We ran transition-state theory on HSE06-D3(BJ)//r2SCAN+rVV10 on the reaction Mo(NMe2)3* + H2 → MoH(NMe2)2* + HNMe2 on methylated amorphous SiO2 (a model of SiOCH), with 2.8 Si-CH3 and 1.4 OH per nm², carrying the product of O-H* + Mo(NMe2)4 → O-Mo(NMe2)3* + HNMe2 (1.45 nm² cell, gas at 10 Pa) (remark: not checked against measurements; a structure isn't fully relaxed; one patch of a glass that a learned potential made; the reference surface isn't in its lowest form; the reference surface relaxed to a lower form; the slab may have a lower form) and found that its log10(k_rev/s⁻¹) at 250 °C is 3.0, its Arrhenius desorption energy E_des of the gaseous product, T = 250 °C is 0.66 eV and its base-10 logarithm of the product desorption rate constant in s⁻¹ at 250 °C is 10.9.

We ran transition-state theory on optB88-vdW//r2SCAN+rVV10 on Hf(NO3)4 adsorbed on a full inhibitor layer of aniline (bound by aniline → C6H6N* + ½ H2; 2.7 per nm²) on bare W(110) slab (1.48 nm² cell) (remark: not checked against measurements; the adsorbed precursor is ionized, so this holds only at about one per cell; with estimated vibrations) and found that its Arrhenius desorption activation energy of the intact molecule at 250 °C is 1.32 eV, its decadic logarithm of the molecular desorption rate constant in s⁻¹ at 150 °C is 2.0, its decadic logarithm of the molecular desorption rate constant in s⁻¹ at 250 °C is 5.0 and its decadic logarithm of the molecular desorption rate constant in s⁻¹ at 350 °C is 7.0.

We ran transition-state theory on rev-vdW-DF2//r2SCAN+rVV10 on the reaction O-[C4H12NSi]* + MoCl5 → O-MoCl4* + [C4H12NSi]Cl at a full inhibitor layer of bis(dimethylamino)dimethylsilane (bound by SiMe2(NMe2)2 + H* → SiC4H12N* + C2H7N; 1.7 per nm²), less one molecule per cell, on amorphous HfO2 with 6.7 OH per nm² (1.19 nm² cell, gas at 10 Pa) (remark: not checked against measurements; its electronic state is in doubt; one patch of a glass that a learned potential made; with estimated vibrations) and found that its log10(k/s⁻¹) from the adsorbed state at 400 °C is 7.1.

We ran transition-state theory on optB88-vdW//r2SCAN+rVV10 on the reaction C8H20NSi* + H2 → SiMe2(nBu)(NMe2) + H* at a full inhibitor layer of butyl(dimethylamino)dimethylsilane (bound by SiMe2(nBu)(NMe2) → SiC8H20N* + ½ H2; 1.3 per nm²) on bare Cu(111) slab (1.48 nm² cell, gas at 10 Pa) (remark: r2SCAN+rVV10 missed its lab check on layers' densities and losses) and found that its activation energy of the reaction from the adsorbed state, from the local Arrhenius slope at 250 °C is 0.80 eV, its log10(k/s⁻¹) from the adsorbed state at 250 °C is 2.5, its log10(k_rev/s⁻¹) at 250 °C is -4.2, its Arrhenius desorption energy E_des of the gaseous product, T = 250 °C is 1.39 eV, its base-10 logarithm of the product desorption rate constant in s⁻¹ at 250 °C is 4.7 and its log10 of the reaction probability per surface collision at 250 °C is -9.8.

When the reaction [C2H5O]* + HfCl4 → Cl* + [C2H5O]HfCl3 at a full inhibitor layer of ethanol (bound by EtOH + OH* → C2H5O* + H2O; 3.4 per nm²), less one molecule per cell, on amorphous MoO3 with 4.1 OH per nm² (a model of molybdenum's native oxide) (1.46 nm² cell, gas at 10 Pa) is calculated with transition-state theory on rev-vdW-DF2//r2SCAN+rVV10 (remark: not checked against measurements; no saddle was found; one patch of a glass that a learned potential made; the products lie above the transition state; with estimated vibrations), the lg(rf / s⁻¹) per site, reverse reaction excluded, T = 250 °C is 4.1.

We ran transition-state theory on r2SCAN+rVV10 on AlCl3 adsorbed on a full inhibitor layer of (dimethylamino)trimethylsilane (bound by SiMe3(NMe2) → SiC5H14N* + ½ H2; 1.9 per nm²) on bare Ru(0001) slab (1.57 nm² cell) (remark: not checked against measurements; the inhibitors move aside, over an unknown barrier; with estimated vibrations) and found that its log10 of the prefactor of molecular desorption in s⁻¹ at 250 °C is 17.1.

When the reaction MoF6 → MoF4* + F* + F* at a full inhibitor layer of bis(dimethylamino)dimethylsilane (bound by SiMe2(NMe2)2 → SiC6H17N2* + ½ H2; 2.0 per nm²) on bare Mo(110) slab (1.54 nm² cell) is calculated with r2SCAN+rVV10 (remark: not checked against measurements; the inhibitors move aside, over an unknown barrier), the energy of the adsorbed products relative to the separated reactants is -4.50 eV.

We ran transition-state theory on r2SCAN+rVV10 on Mo(CO)6 adsorbed on a full inhibitor layer of thiophene (bound by thiophene → C4H3S* + ½ H2; 3.9 per nm²) on bare TiN(100) (1.78 nm² cell) (remark: not checked against measurements; its electronic state is in doubt; with estimated vibrations) and found that its Arrhenius desorption activation energy of the intact molecule at 250 °C is 0.51 eV, its log10 of the prefactor of molecular desorption in s⁻¹ at 250 °C is 16.4, its decadic logarithm of the molecular desorption rate constant in s⁻¹ at 150 °C is 10.4, its decadic logarithm of the molecular desorption rate constant in s⁻¹ at 250 °C is 11.6 and its decadic logarithm of the molecular desorption rate constant in s⁻¹ at 350 °C is 12.3.

When H2 adsorbed on amorphous WO3 with 4.1 OH per nm² (a model of tungsten's native oxide), carrying the product of O-H* + Ru(dmpd)2 → O-Ru(dmpd)* + Hdmpd (1.46 nm² cell) is calculated with transition-state theory on r2SCAN+rVV10 (remark: not checked against measurements; one patch of a glass that a learned potential made; the precursor's own reaction is doubtful), the Arrhenius desorption activation energy of the intact molecule at 250 °C is 0.44 eV, the log10 of the prefactor of molecular desorption in s⁻¹ at 250 °C is 15.6, the decadic logarithm of the molecular desorption rate constant in s⁻¹ at 150 °C is 10.3, the decadic logarithm of the molecular desorption rate constant in s⁻¹ at 250 °C is 11.3, the decadic logarithm of the molecular desorption rate constant in s⁻¹ at 350 °C is 12.0 and the decadic logarithm of the molecular desorption rate constant in s⁻¹ at 450 °C is 12.5.

We ran RPBE//r2SCAN+rVV10 on the reaction butanal → C4H7O* + H* (by C-H scission, with the H going to the surface's N) on bare cubic TaN(100), distorted (1.54 nm² cell) (remark: r2SCAN+rVV10 missed its lab check on barriers; a bond of the adsorbed molecule is much longer than in the gas; its electronic state is in doubt; the ideal slab's distortion is peculiar to this cell) and found that its energy barrier with respect to the adsorbed state is 1.43 eV.

We ran transition-state theory on r2SCAN+rVV10 on the reaction O-H* + Ru(EtCp)2 → O-Ru(EtCp)* + EtCpH (Ru(EtCp)2 = bis(ethylcyclopentadienyl)ruthenium) at a full inhibitor layer of 3-hexyne (bound by hexyne + H* → C6H11*; 2.8 per nm²), less one molecule per cell, on native oxide of Co metal (wurtzite CoO(0001) model, 5.7 bridging OH groups per nm²) (1.40 nm² cell, gas at 10 Pa) (remark: not checked against measurements; with estimated vibrations) and found that its log10 of the frequency factor for reaction of the adsorbed molecule in s⁻¹ at 250 °C is 13.3 and its log10(k/s⁻¹) from the adsorbed state at 250 °C is -12.7.

When Mo(CO)6 adsorbed on bare Co(0001) (0.84 nm² cell) is calculated with r2SCAN+rVV10 (remark: a lower, reacted state exists), the nearest-neighbour distance from the molecule's C to surface Co is 1.90 Å, the nearest-neighbour distance from the molecule's Mo to surface Co is 2.62 Å, the nearest-neighbour distance from the molecule's O to surface Co is 2.09 Å, the relative lengthening of the molecule's most elongated Mo-C bond upon adsorption is 11 % and the net charge of the adsorbed molecule by Bader charge analysis is -1.52 e.